First-principles data

- tetragonal sodium lithium chromium oxide NaLi$_{2}$CrO$_{4}$ in I$\bar{4}$2m: r2SCAN magnetization M 0.12 μB/atom
- MnPd2PtNi4 in P4/mmm: rMS-RPBEl magnetization M 0.98 μB/atom